We ran r2SCAN+rVV10 on HfNbS3Te (space group P3m1) (+1.5% uniaxial strain along [1-100], other dimensions held) and found that its nearest-neighbor distance averaged over all atoms is 2.567 Å, its minimum first-shell distance around Hf is 2.491 Å and its largest Hf–ligand distance in the first coordination shell is 2.494 Å.

We ran DFT (r2SCAN) on Cu₂SrGeSb₂ (space group P-3m1) (+2% (0001) biaxial strain, out-of-plane dimension fixed) and found that its nearest-neighbor distance averaged over all atoms is 2.871 Å, its minimum first-shell distance around Sr is 3.391 Å and its largest Sr–ligand distance in the first coordination shell is 3.837 Å.

We ran DFT (r2SCAN) on Cu₂Sc₂Ba₃O₅S₂ (space group I4/mmm) (+1% (110) biaxial strain, out-of-plane dimension fixed) and found that its nearest-neighbor distance averaged over all atoms is 2.323 Å, its minimum first-shell distance around Ba is 2.705 Å and its largest Ba–ligand distance in the first coordination shell is 3.090 Å.

When RuCaSr₂O₆ (space group I4/m) (-2.4% (001) biaxial strain, out-of-plane dimension fixed) is calculated with DFT (r2SCAN), the nearest-neighbor distance averaged over all atoms is 2.055 Å, the minimum first-shell distance around Ru is 1.875 Å and the largest Ru–ligand distance in the first coordination shell is 1.953 Å.

When MoNb₂S₂Se₄ (space group P3m1) (uniaxially strained by +2.4% along [11-20], zero transverse strain) is calculated with rev-vdW-DF2, the nearest-neighbor distance averaged over all atoms is 2.543 Å, the minimum first-shell distance around S is 2.452 Å and the largest S–ligand distance in the first coordination shell is 2.475 Å.

When WTe₂ (space group P6₃mc) (with the lattice vectors of PtTe₂) is calculated with r2SCAN+rVV10, the nearest-neighbor distance averaged over all atoms is 2.770 Å and the average nearest-neighbor distance at the 6-coordinate W site is 2.772 Å.

When Ni₂Si (space group P6₃/mmc) (with the lattice vectors of Pd₂Si) is calculated with DFT (r2SCAN), the nearest-neighbor distance averaged over all atoms is 2.532 Å and the average distance from the Ni site to its first coordination shell is 2.726 Å.

We ran DFT (r2SCAN) on B19 PtTi (uniaxially strained by +4.5% along [010], zero transverse strain) and found that its nearest-neighbor distance averaged over all atoms is 2.758 Å, its minimum first-shell distance around Pt is 2.758 Å and its largest Pt–ligand distance in the first coordination shell is 2.945 Å.